Computed values

orthorhombic scandium silver zirconium sulfide ScAgZrS4 in No. 74, neutral V_Ag, cell size N_atoms = 28 by PBEsol => calculated widest DOS gap near the Fermi level EF 0.567 eV, calculated gap between the highest occupied and lowest unoccupied levels 0.000 eV
orthorhombic Ga3As2N in No. 36 by rSCAN (remark: doubtful: it includes the strain energy of another functional's geometry) => energy of mixing ΔE_mix (reference states: GaN and GaAs, both in space group P63mc) 132.3 meV/atom
orthorhombic yttrium ruthenium iridium silicide Y2RuIr3Si4 in No. 21, Al_Si (site 2 of 3), 1 out of 12 by r2SCAN => unit cell dimension a 5.866 angstrom, b lattice parameter 5.877 angstrom, lattice parameter c 9.665 angstrom, average distance from the impurity site to the 4 nearest atoms 2.480 angstrom, change in cell volume per atom 0.461 %
Sr3AlGaAs4 in C2 by PBEsol => hole effective mass mh* harmonically averaged over directions 0.230 m_0, energy of mixing ΔE_mix (reference states: Sr3Ga2As4 and Sr3Al2As4, both in space group C2/c) 0.455 meV/atom
Zr3Fe in P4/mmm, (110) surface, 6.8 Å film by HSE06 (remark: doubtful) => workfunction 3.90 eV
monoclinic ordered PbS0.4Te0.6 in No. 12, Se_Te (site 1 of 2), 1 out of 9 by HSE06 => calculated widest DOS gap near the Fermi level EF 0.995 eV, calculated gap between the highest occupied and lowest unoccupied levels 0.995 eV
triclinic vanadium titanium oxide V2Ti2O7 in No. 2, (010) slab, slab thickness = 15.0 Å by r2SCAN+rVV10 => net magnetic moment μ 0.36 Bohr magnetons per atom
hexagonal lanthanum cobalt gallium germanide La3CoGa3Ge2 in No. 189, (10-10) slab, slab thickness = 18.6 Å by r2SCAN => net magnetic moment μ 0.09 Bohr magnetons per atom
NaSrCuF6 in P312, neutral Sr interstitial, 27-atom cell by DD-r2SCANH (remark: doubtful) => calculated widest DOS gap near the Fermi level EF 6.145 eV
cesium gold telluride CsAuTe, slab cut parallel to the (001) plane, around 14 angstroms thick, outermost cesium swapped out for rubidium by HSE06 => CBM depth below vacuum 2.44 eV
tetragonal Ti6C2N in No. 136, (001) slab, slab thickness = 9.2 Å by HSE12s => electronic density of states near the Fermi level (within about 0.2 eV) 0.555 states/eV per atom
Rb2K4Tl2SeCl7 in P1, far pair by MACE-MPA-0 (machine-learned potential) => pair interaction energy (negative = attractive) -0.780 eV